crystal	case	functional	remark	result
low-density non-crystalline InGaZnO4 (mass density 5.53 g/cm³)	O atom (neighbours Ga at 1.89 Å (which has 4 O), Ga at 1.90 Å (4 O), Ga at 1.97 Å (4 O); 3.83 Å from the defect) at an O vacancy (charge +2; the missing O was bonded to 2 In and 1 Ga; nearest metals In at 2.5 Å, Ga at 3.0 Å, In at 3.0 Å, Zn at 3.1 Å and In at 3.3 Å), 1 eV broadening, energy scale calibrated to ZnO's measured peak	r2SCAN with a full core hole	not checked against measurements; a learned potential made the glass	O K-edge absorption cross section at the 1st of 2 peaks 1.56 Mb; cross section at the 2nd of 2 maxima in the O K-edge NEXAFS 0.59 Mb
amorphous In-Ga-Zn oxide (In:Ga:Zn = 4:1:1)	O atom (neighbours In at 2.02 Å (which has 5 O), In at 2.06 Å (6 O), In at 2.20 Å (6 O)), defect-free, quenched sample 1, 1 eV broadening, energy scale calibrated to ZnO's measured peak	r2SCAN with half a core hole	not checked against measurements; a learned potential made the glass	O K-edge absorption cross section at the 1st of 2 peaks 0.92 Mb; cross section at the 2nd of 2 maxima in the O K-edge NEXAFS 0.98 Mb
amorphous 1:3:2 indium-gallium-zinc oxide	O atom (neighbours Ga at 1.80 Å (which has 4 O), Ga at 1.83 Å (4 O), Ga at 2.34 Å (5 O); 2.99 Å from the defect) at an O vacancy (charge +2; the missing O was bonded to 1 Ga and 2 Zn; nearest metals Zn at 2.4 Å, Zn at 2.6 Å, Ga at 2.8 Å, Ga at 3.4 Å and Ga at 3.4 Å), 1 eV broadening, energy scale calibrated to ZnO's measured peak	r2SCAN with a full core hole	not checked against measurements; a learned potential made the glass	O K-edge absorption cross section at the 1st of 4 peaks 0.92 Mb; cross section at the 2nd of 4 maxima in the O K-edge NEXAFS 0.83 Mb; O K-edge NEXAFS cross section at the 3rd of 4 maxima 0.74 Mb; maximum cross-section of the 4th of 4 peaks in the O K-edge absorption spectrum 0.42 Mb
amorphous 2:1:2 indium-gallium-zinc oxide	O atom (neighbours Zn at 1.93 Å (which has 4 O), In at 2.09 Å (5 O), In at 2.14 Å (6 O); 2.01 Å from the defect) at an O vacancy (charge +2; the missing O was bonded to 2 In and 2 Zn; nearest metals Zn at 1.8 Å, In at 2.3 Å, Zn at 2.9 Å, In at 2.9 Å and Zn at 3.2 Å), 1 eV broadening, energy scale calibrated to ZnO's measured peak	LAK with a full core hole on r2SCAN geometries	not checked against measurements; a learned potential made the glass	O K-edge absorption cross section at the 1st of 6 peaks 0.90 Mb; cross section at the 2nd of 6 maxima in the O K-edge NEXAFS 0.74 Mb; O K-edge NEXAFS cross section at the 3rd of 6 maxima 0.68 Mb; maximum cross-section of the 4th of 6 peaks in the O K-edge absorption spectrum 0.58 Mb; maximum cross-section of the 5th of 6 peaks in the O K-edge absorption spectrum 0.50 Mb; maximum cross-section of the 6th of 6 peaks in the O K-edge absorption spectrum 0.35 Mb
amorphous 4:2:3 indium-gallium-zinc oxide	O atom (neighbours Ga at 1.94 Å (which has 5 O), Ga at 2.00 Å (5 O), In at 2.18 Å (5 O), In at 2.22 Å (6 O)), defect-free, quenched sample 1, 1 eV broadening, energy scale calibrated to ZnO's measured peak	r2SCAN with a full core hole	not checked against measurements; a learned potential made the glass	O K-edge absorption cross section at the 1st of 4 peaks 0.87 Mb; cross section at the 2nd of 4 maxima in the O K-edge NEXAFS 0.84 Mb; O K-edge NEXAFS cross section at the 3rd of 4 maxima 0.86 Mb; maximum cross-section of the 4th of 4 peaks in the O K-edge absorption spectrum 0.35 Mb
amorphous 3:1:1 indium-gallium-zinc oxide	O atom (neighbours Ga at 1.80 Å (which has 4 O), In at 2.06 Å (4 O), Zn at 2.06 Å (5 O); 3.22 Å from the defect) at an O vacancy (charge 0; the missing O was bonded to 3 In and 1 Ga; nearest metals Ga at 1.6 Å, In at 1.8 Å, In at 2.4 Å, In at 2.7 Å and In at 3.4 Å), 1 eV broadening, energy scale calibrated to ZnO's measured peak	LAK with a full core hole on r2SCAN geometries	not checked against measurements; a learned potential made the glass	O K-edge absorption cross section at the 1st of 4 peaks 0.82 Mb; cross section at the 2nd of 4 maxima in the O K-edge NEXAFS 0.90 Mb; O K-edge NEXAFS cross section at the 3rd of 4 maxima 0.61 Mb; maximum cross-section of the 4th of 4 peaks in the O K-edge absorption spectrum 0.51 Mb
amorphous 2:1:1 indium-gallium-zinc oxide	O atom (of a hydroxyl; neighbours Zn at 2.02 Å (which has 4 O), Zn at 2.09 Å (5 O), In at 2.17 Å (6 O); H at 0.996 Å; 1.0 Å from the defect) at interstitial H (charge +1; as a hydroxyl; nearest metals Zn at 2.4 Å, In at 2.6 Å, Zn at 2.6 Å, Ga at 2.7 Å and In at 2.8 Å), 1 eV broadening, energy scale calibrated to ZnO's measured peak	r2SCAN with a full core hole	not checked against measurements; a learned potential made the glass; includes a lasting rearrangement of the glass	O K-edge absorption cross section at the 1st of 3 peaks 0.88 Mb; cross section at the 2nd of 3 maxima in the O K-edge NEXAFS 1.40 Mb; O K-edge NEXAFS cross section at the 3rd of 3 maxima 0.63 Mb
amorphous 1:1:2 indium-gallium-zinc oxide	O atom (neighbours Zn at 1.89 Å (which has 4 O), Zn at 1.93 Å (4 O), Zn at 2.04 Å (4 O), Zn at 2.40 Å (5 O)), defect-free, quenched sample 2, 1 eV broadening, energy scale calibrated to ZnO's measured peak	LAK with a full core hole on r2SCAN geometries	not checked against measurements; a learned potential made the glass	O K-edge absorption cross section at the 1st of 3 peaks 1.14 Mb; cross section at the 2nd of 3 maxima in the O K-edge NEXAFS 0.48 Mb; O K-edge NEXAFS cross section at the 3rd of 3 maxima 0.42 Mb
amorphous 3:1:2 indium-gallium-zinc oxide	O atom (neighbours Ga at 1.86 Å (which has 4 O), Ga at 1.96 Å (4 O), In at 2.27 Å (5 O), In at 2.57 Å (6 O); 2.08 Å from the defect) at an O vacancy (charge 0; the missing O was bonded to 1 In, 2 Ga and 1 Zn; nearest metals In at 1.7 Å, Ga at 2.0 Å, Zn at 2.1 Å, Ga at 2.2 Å and In at 3.7 Å), 1 eV broadening, energy scale calibrated to ZnO's measured peak	LAK with a full core hole on r2SCAN geometries	not checked against measurements; a learned potential made the glass; it may ionize in a larger cell	O K-edge absorption cross section at the 1st of 3 peaks 1.09 Mb; cross section at the 2nd of 3 maxima in the O K-edge NEXAFS 0.77 Mb; O K-edge NEXAFS cross section at the 3rd of 3 maxima 0.56 Mb
amorphous In-Ga-O with In:Ga = 1:1	O atom (neighbours Ga at 1.84 Å (which has 4 O), Ga at 1.92 Å (4 O), In at 2.09 Å (5 O); 2.4 Å from the defect) at an O vacancy (charge +2; the missing O was bonded to 2 In and 1 Ga; nearest metals In at 2.2 Å, In at 2.2 Å, Ga at 2.3 Å, Ga at 3.5 Å and Ga at 3.5 Å), 1 eV broadening, energy scale calibrated to ZnO's measured peak	r2SCAN with a full core hole	not checked against measurements; a learned potential made the glass	O K-edge absorption cross section at the 1st of 3 peaks 1.00 Mb; cross section at the 2nd of 3 maxima in the O K-edge NEXAFS 0.82 Mb; O K-edge NEXAFS cross section at the 3rd of 3 maxima 0.78 Mb
amorphous 10:1:1 indium-gallium-zinc oxide	O atom (of a hydroxyl; neighbours In at 2.24 Å (which has 6 O), In at 2.28 Å (6 O), In at 2.36 Å (6 O); H at 0.974 Å; 0.97 Å from the defect) at interstitial H (charge +1; as a hydroxyl; nearest metals In at 2.5 Å, In at 2.6 Å, In at 2.7 Å, In at 2.9 Å and In at 3.1 Å), 1 eV broadening, energy scale calibrated to ZnO's measured peak	LAK with a full core hole on r2SCAN geometries	not checked against measurements; a learned potential made the glass; includes a lasting rearrangement of the glass	O K-edge peak absorption cross section (single peak) 1.62 Mb
amorphous In2O3	O atom (neighbours In at 2.18 Å (which has 7 O), In at 2.18 Å (6 O), In at 2.26 Å (5 O), In at 2.28 Å (6 O)), defect-free, quenched sample 2, 1 eV broadening, energy scale calibrated to ZnO's measured peak	r2SCAN with half a core hole	not checked against measurements; a learned potential made the glass	O K-edge absorption cross section at the 1st of 3 peaks 1.13 Mb; cross section at the 2nd of 3 maxima in the O K-edge NEXAFS 1.09 Mb; O K-edge NEXAFS cross section at the 3rd of 3 maxima 0.83 Mb